Computed values

DD-PBE0 run on Ba3ZnTaNbO9 (space group P3m1) finished: calculated smallest direct gap = 5.154 eV
DD-PBE0 run on AgCdAlTe3 (space group Cm) finished: calculated smallest direct gap = 1.039 eV